Calculated properties

PBE predicts that cubic lead hafnium oxide (space group Pm-3m, No. 221) (started as Pmmm) (remark: doubtful: it includes the strain energy of another functional's geometry) has a relative energy E<sub>rel</sub> (reference: Pm-3m structure) of 0.04 meV per atom.

MACE-MPA-0 (machine-learned potential) predicts that cubic lead(II) zirconate (space group Pm-3m, No. 221) (started as Pmmm) has a relative energy E<sub>rel</sub> (reference: Pm-3m structure) of 0.00 meV per atom.